First-principles data

With HSE06 on r2SCAN geometries, we obtain for an O atom (bonded to 3 In and 1 Ga; 3.14 Å from the defect) at interstitial H (charge -1; as a hydroxyl; nearest metals In at 2.5 Å, Ga at 2.6 Å, In at 2.6 Å, In at 2.7 Å and In at 3.3 Å) in amorphous InGaO_x (In/Ga = 2/1) (remark: such values missed their lab check; a learned potential made the glass; metals trap two of the electrons, and in HSE06 such forms are almost never as stable as charge +1) an oxygen-17 quadrupolar coupling C_Q of -1.60 MHz. With HSE06 on r2SCAN geometries, we obtain for an O atom (bonded to 2 Ga and 1 Zn; 2.73 Å from the defect) at an O vacancy holding two H (charge 0; as two H on metals; the missing O was bonded to 2 Ga and 2 Zn; nearest metals Zn at 1.7 Å, Ga at 2.0 Å, Ga at 2.2 Å, Zn at 2.4 Å and Zn at 3.5 Å) in amorphous GaZnO_x (Ga/Zn = 2/1) (remark: such values missed their lab check; a learned potential made the glass) an oxygen-17 quadrupolar coupling C_Q of 5.08 MHz. Calculations on an O atom (bonded to 3 In and 1 Ga; 3.84 Å from the defect) at interstitial H (charge -1; as H on metal; nearest metals Zn at 1.9 Å, In at 1.9 Å, In at 2.1 Å, In at 3.1 Å and In at 3.2 Å) in amorphous mixed oxide of indium, gallium and zinc in the atomic proportions 3:1:1 with LAK on r2SCAN geometries (remark: such values missed their lab check; a learned potential made the glass; usually not the lowest form at this charge; includes a lasting rearrangement of the glass) yield an oxygen-17 quadrupolar coupling C_Q of 2.51 MHz. With HSE06 on r2SCAN geometries, we obtain for an O atom (bonded to 1 In, 1 Ga and 1 Zn; to 1 In, 1 Ga and 2 Zn without the defect; 2.85 Å from the defect) at an O vacancy holding one H (charge +1; as H on metal; the missing O was bonded to 2 In and 2 Ga; nearest metals Ga at 1.9 Å, In at 2.3 Å, Ga at 2.5 Å, In at 2.8 Å and Ga at 3.6 Å) in amorphous mixed oxide of indium, gallium and zinc in the atomic proportions 2:3:1 (remark: such values missed their lab check; a learned potential made the glass) an oxygen-17 quadrupolar coupling C_Q of 5.41 MHz. Calculations on an O atom (bonded to 2 Ga and 1 Zn; 2.73 Å from the defect) at an O vacancy (charge 0; the missing O was bonded to 2 Ga and 1 Zn; nearest metals Ga at 1.4 Å, Zn at 1.9 Å, Ga at 2.0 Å, Ga at 3.3 Å and Ga at 3.4 Å) in amorphous Ga-Zn oxide (Ga:Zn = 1:1) with HSE06 on r2SCAN geometries (remark: such values missed their lab check; a learned potential made the glass) yield an oxygen-17 quadrupolar coupling C_Q of 4.37 MHz. With HSE06 on r2SCAN geometries, we obtain for an O atom (bonded to 3 Ga at 1.89 to 1.99 Å) in amorphous Ga2O3 (defect-free, quenched sample 7) (remark: such values missed their lab check; a learned potential made the glass) an oxygen-17 quadrupolar coupling C_Q of 2.38 MHz. Calculations on an O atom (bonded to 1 In and 2 Ga; 3.97 Å from the defect) at an O vacancy (charge +2; the missing O was bonded to 3 Ga; nearest metals Ga at 2.2 Å, Ga at 2.3 Å, Ga at 2.3 Å, Ga at 3.4 Å and In at 3.4 Å) in amorphous In-Ga oxide (In:Ga = 1:5) with LAK on r2SCAN geometries (remark: such values missed their lab check; a learned potential made the glass) yield an oxygen-17 quadrupolar coupling C_Q of 4.84 MHz. With HSE06 on r2SCAN geometries, we obtain for an O atom (bonded to 1 In and 2 Ga; 2.99 Å from the defect) at interstitial H (charge -1; as a hydroxyl; nearest metals Ga at 2.3 Å, Ga at 2.5 Å, In at 2.5 Å, Ga at 2.9 Å and In at 3.0 Å) in amorphous InGaO_x (In/Ga = 1/2) (remark: such values missed their lab check; a learned potential made the glass; metals trap two of the electrons, and in HSE06 such forms are almost never as stable as charge +1; includes a lasting rearrangement of the glass) an oxygen-17 quadrupolar coupling C_Q of 5.23 MHz. With LAK on r2SCAN geometries, we obtain for an O atom (bonded to 2 In and 1 Ga; 1.72 Å from the defect) at interstitial H (charge -1; as a hydroxyl; nearest metals Ga at 2.4 Å, In at 2.6 Å, In at 2.7 Å, In at 2.7 Å and In at 3.2 Å) in amorphous mixed oxide of indium, gallium and zinc in the atomic proportions 10:1:1 (remark: such values missed their lab check; a learned potential made the glass; metals trap two of the electrons, and in HSE06 such forms are almost never as stable as charge +1; includes a lasting rearrangement of the glass) an oxygen-17 quadrupolar coupling C_Q of 4.02 MHz. With HSE06 on r2SCAN geometries, we obtain for an O atom (bonded to 3 In and 1 Zn at 2.11 to 2.17 Å) in amorphous In-Zn oxide (In:Zn = 2:1) (defect-free, quenched sample 7) (remark: such values missed their lab check; a learned potential made the glass) an oxygen-17 quadrupolar coupling C_Q of 2.39 MHz. Calculations on an O atom (bonded to 1 In, 2 Ga and 1 Zn at 1.92 to 2.28 Å) in melt-quenched amorphous InGaZnO4 (quench rate 3 K/ps) (no defects, quench #6) with HSE06 on r2SCAN geometries (remark: such values missed their lab check; a learned potential made the glass) yield an oxygen-17 quadrupolar coupling C_Q of 2.74 MHz. Calculations on an O atom (bonded to 3 In and 1 Ga at 1.95 to 2.36 Å) in amorphous mixed oxide of indium, gallium and zinc in the atomic proportions 3:2:1 (no defects, quench #8) with HSE06 on r2SCAN geometries (remark: such values missed their lab check; a learned potential made the glass) yield an oxygen-17 quadrupolar coupling C_Q of 1.70 MHz. With LAK on r2SCAN geometries, we obtain for an O atom (bonded to 4 In; 2.84 Å from the defect) at interstitial H (charge +1; as a hydroxyl; nearest metals Zn at 2.4 Å, Ga at 2.5 Å, In at 2.6 Å, In at 2.8 Å and In at 2.9 Å) in amorphous In-Ga-Zn oxide (In:Ga:Zn = 4:1:1) (remark: such values missed their lab check; a learned potential made the glass) an oxygen-17 quadrupolar coupling C_Q of -0.91 MHz. Calculations on an O atom (bonded to 3 In and 1 Zn; to 3 In without the defect; 2.98 Å from the defect) at an O vacancy (charge +2; the missing O was bonded to 3 In and 1 Zn; nearest metals Zn at 2.1 Å, In at 2.2 Å, In at 2.4 Å, In at 2.6 Å and In at 3.5 Å) in amorphous mixed oxide of indium, gallium and zinc in the atomic proportions 2:1:3 with LAK on r2SCAN geometries (remark: such values missed their lab check; a learned potential made the glass; includes a lasting rearrangement of the glass) yield an oxygen-17 quadrupolar coupling C_Q of 5.99 MHz. With HSE06 on r2SCAN geometries, we obtain for an O atom (bonded to 2 Ga and 1 Zn; 3.11 Å from the defect) at an O vacancy (charge 0; the missing O was bonded to 1 In, 1 Ga and 1 Zn; nearest metals Ga at 1.5 Å, In at 1.8 Å, Zn at 2.5 Å, Ga at 3.3 Å and Ga at 3.5 Å) in amorphous mixed oxide of indium, gallium and zinc in the atomic proportions 1:4:1 (remark: such values missed their lab check; a learned potential made the glass) an oxygen-17 quadrupolar coupling C_Q of 5.91 MHz. Calculations on an O atom (bonded to 4 In; 3.75 Å from the defect) at interstitial H (charge +1; as a hydroxyl; nearest metals In at 2.4 Å, In at 2.6 Å, Ga at 2.8 Å, In at 2.8 Å and In at 3.0 Å) in amorphous InGaO_x (In/Ga = 3/1) with DFT (r2SCAN) (remark: such values missed their lab check; a learned potential made the glass; includes a lasting rearrangement of the glass) yield an oxygen-17 quadrupolar coupling C_Q of -1.37 MHz and an EFG tensor asymmetry of 0.56. Calculations on an O atom (bonded to 3 Ga; 3.00 Å from the defect) at an O vacancy (charge +2; the missing O was bonded to 3 Ga; nearest metals Ga at 1.5 Å, Ga at 2.0 Å, Ga at 2.8 Å, Ga at 3.0 Å and Ga at 3.4 Å) in amorphous GaZnO_x (Ga/Zn = 5/1) with HSE06 on r2SCAN geometries (remark: such values missed their lab check; a learned potential made the glass) yield an oxygen-17 quadrupolar coupling C_Q of 6.38 MHz. Calculations on an O atom (bonded to 4 Zn; 3.11 Å from the defect) at interstitial H (charge -1; as a hydroxyl; nearest metals Zn at 2.2 Å, Zn at 2.4 Å, Zn at 2.5 Å, Zn at 2.6 Å and Zn at 2.7 Å) in amorphous GaZnO_x (Ga/Zn = 1/2) with LAK on r2SCAN geometries (remark: such values missed their lab check; a learned potential made the glass; metals trap two of the electrons, and in HSE06 such forms are almost never as stable as charge +1; includes a lasting rearrangement of the glass) yield an oxygen-17 quadrupolar coupling C_Q of -1.43 MHz. Calculations on an O atom (bonded to 1 In and 2 Ga; 3.40 Å from the defect) at interstitial H (charge +1; as a hydroxyl; nearest metals In at 2.5 Å, In at 2.6 Å, In at 2.7 Å, Ga at 2.8 Å and Ga at 2.8 Å) in amorphous In-Ga oxide (In:Ga = 1:1) with LAK on r2SCAN geometries (remark: such values missed their lab check; a learned potential made the glass; includes a lasting rearrangement of the glass) yield an oxygen-17 quadrupolar coupling C_Q of 3.94 MHz. Calculations on an O atom (bonded to 3 In; 3.82 Å from the defect) at an O vacancy with one H 4.2 Å away (charge -1; as H on metal; the missing O was bonded to 2 In and 2 Zn; the metals nearest to the vacant site are In at 1.6 Å, Zn at 2.0 Å, Zn at 2.5 Å, In at 3.1 Å and Zn at 3.3 Å) in amorphous InZnO_x (In/Zn = 1/2) with DFT (r2SCAN) (remark: such values missed their lab check; a learned potential made the glass; it may ionize in a larger cell; metals trap two of the electrons, and in HSE06 such forms are almost never as stable as charge +1; the sign means little, as η is near 1) yield an oxygen-17 quadrupolar coupling C_Q of 3.42 MHz and an EFG tensor asymmetry of 0.95. Calculations on an O atom (bonded to 4 Zn; 3.37 Å from the defect) at an O vacancy holding one H (charge +1; as H on metal; the missing O was bonded to 1 Ga and 2 Zn; nearest metals Zn at 1.7 Å, Zn at 1.9 Å, Ga at 2.4 Å, Zn at 2.8 Å and Zn at 2.8 Å) in amorphous GaZnO_x (Ga/Zn = 1/5) with LAK on r2SCAN geometries (remark: such values missed their lab check; a learned potential made the glass) yield an oxygen-17 quadrupolar coupling C_Q of 2.12 MHz.